Computed values

Within DFT (r2SCAN), the bcc Mo Σ19 (116)[11̄0] symmetric tilt grain boundary containing O (one solute atom per 0.61 nm²) (remark: not checked against measurements) is found to have an E_seg^FS of an interstitial solute from bulk Mo, solute kept at its as-cleaved position (negative = bound) of -3.80 eV.